Computed values

Crystal & Symmetry & Method & Result \\
\hline
Mg$_{2}$CoIn$_{3}$ & P6$_{3}$/mmc, no. 194 & r2SCAN meta-GGA & mean Bader charge on magnesium atoms 1.43 e; mean Bader charge on cobalt atoms -0.58 e; mean Bader charge on indium atoms -0.76 e \\
Tl$_{4}$TeSe$_{2}$ & Cmcm, no. 63 & r2SCAN+rVV10 & mean Bader charge on thallium atoms 0.51 e; mean Bader charge on tellurium atoms -0.50 e; mean Bader charge on selenium atoms -0.77 e \\
CaTi(SO4)3 & R3c & r2SCAN meta-GGA & mean Bader charge on calcium atoms 1.71 e; mean Bader charge on titanium atoms 2.45 e; mean Bader charge on sulfur atoms 4.13 e; mean Bader charge on oxygen atoms -1.38 e \\
Hf$_{2}$Cu$_{2}$Ga$_{3}$ & C2/m, no. 12 & r2SCAN meta-GGA & mean Bader charge on hafnium atoms 1.48 e; mean Bader charge on copper atoms -0.68 e; mean Bader charge on gallium atoms -0.54 e \\
MgTiPtZn & F-43m & r2SCAN meta-GGA & mean Bader charge on magnesium atoms 1.60 e; mean Bader charge on titanium atoms 1.41 e; mean Bader charge on platinum atoms -2.46 e; mean Bader charge on zinc atoms -0.55 e \\
Sr$_{2}$YAlTe$_{5}$ & Cmc2$_{1}$, no. 36 & r2SCAN+rVV10 & mean Bader charge on strontium atoms 1.50 e; mean Bader charge on yttrium atoms 1.86 e; mean Bader charge on aluminum atoms 1.97 e; mean Bader charge on tellurium atoms -1.37 e \\
Ag$_{2}$ZrIn & Fm$\bar{3}$m, no. 225 & r2SCAN meta-GGA & mean Bader charge on silver atoms -0.79 e; mean Bader charge on zirconium atoms 1.51 e; mean Bader charge on indium atoms 0.07 e \\
C$_{38}$H$_{34}$N$_{6}$O$_{2}$ & P$\bar{1}$, no. 2 & r2SCAN+rVV10 & mean Bader charge on carbon atoms 0.18 e; mean Bader charge on hydrogen atoms 0.11 e; mean Bader charge on oxygen atoms -1.19 e; mean Bader charge on nitrogen atoms -1.35 e \\
C$_{12}$H$_{10}$F$_{13}$IN$_{2}$S & P$\bar{1}$, no. 2 & r2SCAN+rVV10 & mean Bader charge on carbon atoms 0.86 e; mean Bader charge on hydrogen atoms 0.14 e; mean Bader charge on nitrogen atoms -1.32 e; mean Bader charge on sulfur atoms 0.26 e; mean Bader charge on iodine atoms -0.70 e; mean Bader charge on fluorine atoms -0.66 e \\
Sc$_{12}$Pd$_{6}$Bi & Im$\bar{3}$, no. 204 & r2SCAN meta-GGA & mean Bader charge on scandium atoms 1.23 e; mean Bader charge on palladium atoms -2.10 e; mean Bader charge on bismuth atoms -2.17 e \\
Hf$_{5}$ZrN$_{5}$ & C2/m, no. 12 & r2SCAN meta-GGA & mean Bader charge on hafnium atoms 1.61 e; mean Bader charge on zirconium atoms 1.98 e; mean Bader charge on nitrogen atoms -2.00 e \\
CaSc$_{2}$Ru & P4/mmm, no. 123 & r2SCAN meta-GGA & mean Bader charge on scandium atoms 0.89 e; mean Bader charge on ruthenium atoms -2.46 e \\
Ba$_{4}$InTaO$_{8}$ & Cmmm, no. 65 & r2SCAN meta-GGA & mean Bader charge on barium atoms 1.55 e; mean Bader charge on indium atoms 1.93 e; mean Bader charge on tantalum atoms 2.96 e; mean Bader charge on oxygen atoms -1.39 e \\
Mn8Co & I4/mmm & r2SCAN meta-GGA & mean Bader charge on manganese atoms 0.08 e; mean Bader charge on cobalt atoms -0.61 e \\
Cs$_{2}$V$_{4}$O$_{9}$ & I$\bar{4}$2d, no. 122 & r2SCAN+U & mean Bader charge on cesium atoms 0.90 e; mean Bader charge on vanadium atoms 2.10 e; mean Bader charge on oxygen atoms -1.13 e \\
HfGe$_{2}$O$_{6}$ & C2/c, no. 15 & r2SCAN meta-GGA & mean Bader charge on hafnium atoms 2.76 e; mean Bader charge on germanium atoms 2.55 e; mean Bader charge on oxygen atoms -1.31 e \\
KMgAs & P4/nmm, no. 129 & r2SCAN+rVV10 & mean Bader charge on potassium atoms 0.75 e; mean Bader charge on magnesium atoms 1.58 e; mean Bader charge on arsenic atoms -2.32 e \\
La4ZnSn8 & Pmm2 & r2SCAN meta-GGA & mean Bader charge on lanthanum atoms 1.41 e; mean Bader charge on zinc atoms -0.22 e; mean Bader charge on tin atoms -0.68 e \\
Ba$_{6}$Rh$_{2}$Pd & P$\bar{3}$1m, no. 162 & r2SCAN meta-GGA & mean Bader charge on barium atoms 0.90 e; mean Bader charge on rhodium atoms -1.83 e; mean Bader charge on palladium atoms -1.64 e \\
La$_{5}$Pb$_{3}$I & P6$_{3}$/mcm, no. 193 & r2SCAN meta-GGA & mean Bader charge on lanthanum atoms 1.26 e; mean Bader charge on lead atoms -1.82 e; mean Bader charge on iodine atoms -0.84 e \\
C$_{10}$H$_{18}$FNO$_{3}$ & P2$_{1}$, no. 4 & r2SCAN+rVV10 & mean Bader charge on carbon atoms 0.43 e; mean Bader charge on hydrogen atoms 0.07 e; mean Bader charge on oxygen atoms -1.21 e; mean Bader charge on nitrogen atoms -1.27 e; mean Bader charge on fluorine atoms -0.68 e \\
LaCo2Ga2 & Fmmm & r2SCAN meta-GGA & mean Bader charge on lanthanum atoms 1.46 e; mean Bader charge on cobalt atoms -0.54 e; mean Bader charge on gallium atoms -0.19 e \\
EuLu$_{2}$F$_{8}$ & C2/m, no. 12 & r2SCAN meta-GGA & mean Bader charge on europium atoms 1.74 e; mean Bader charge on lutetium atoms 2.37 e; mean Bader charge on fluorine atoms -0.81 e \\
AgSeO4 & C2/c & r2SCAN meta-GGA & mean Bader charge on silver atoms 1.13 e; mean Bader charge on selenium atoms 2.93 e; mean Bader charge on oxygen atoms -1.02 e \\
P$_{4}$ON$_{6}$ & Pc, no. 7 & r2SCAN meta-GGA & mean Bader charge on phosphorus atoms 3.72 e; mean Bader charge on oxygen atoms -1.62 e; mean Bader charge on nitrogen atoms -2.21 e \\
ScTi$_{2}$Zn$_{6}$ & P6/mmm, no. 191 & r2SCAN meta-GGA & mean Bader charge on scandium atoms 1.46 e; mean Bader charge on titanium atoms 1.21 e; mean Bader charge on zinc atoms -0.65 e \\
Cr$_{2}$B & C2/m, no. 12 & r2SCAN meta-GGA & mean Bader charge on chromium atoms 0.54 e; mean Bader charge on boron atoms -1.08 e \\
Y$_{3}$Mg$_{3}$C & Fd$\bar{3}$m, no. 227 & r2SCAN meta-GGA & mean Bader charge on yttrium atoms 1.42 e; mean Bader charge on magnesium atoms -0.59 e; mean Bader charge on carbon atoms -2.48 e \\
MgMn$_{5}$Ti(PO$_{4}$)$_{6}$ & P1, no. 1 & r2SCAN+U & mean Bader charge on magnesium atoms 1.79 e; mean Bader charge on manganese atoms 1.72 e; mean Bader charge on titanium atoms 2.46 e; mean Bader charge on phosphorus atoms 3.89 e; mean Bader charge on oxygen atoms -1.51 e \\
Fe$_{2}$NiB & Pnma, no. 62 & r2SCAN meta-GGA & mean Bader charge on iron atoms 0.39 e; mean Bader charge on nickel atoms -0.11 e; mean Bader charge on boron atoms -0.68 e \\
SrPtBi & I41md & r2SCAN+rVV10 & mean Bader charge on strontium atoms 1.44 e; mean Bader charge on platinum atoms -1.17 e; mean Bader charge on bismuth atoms -0.28 e \\
Mg$_{3}$Rh & P6$_{3}$/mmc, no. 194 & r2SCAN meta-GGA & mean Bader charge on magnesium atoms 1.43 e; mean Bader charge on rhodium atoms -4.30 e \\